{"formula": "delafossite LaCuO2", "xc": "r²SCAN", "isochoric specific heat at 298 K [J/(g K)]": 0.358}
{"formula": "Cu6SnO8", "sg": "Fm-3m", "xc": "r²SCAN", "isochoric specific heat at 298 K [J/(g K)]": 0.459}